Simulation summary

| Crystal | Space group | Theory | Minimum principal-axis plasma energy ħω_p,min [eV] | Ratio of the second-largest to the largest principal plasma energy | α_sol (flat surface) [%] | Luminous transmittance in daylight (10 nm film) [%] | −Re(ε)/Im(ε) at a wavelength of 633 nm | R(633 nm) [%] |
|---|---|---|---|---|---|---|---|---|
| lanthanum bismuth oxide La2BiO2 | I4/mmm | DFT-r2SCAN | 0.17 | 1 | 52 | 92 | 0.00 | 40 |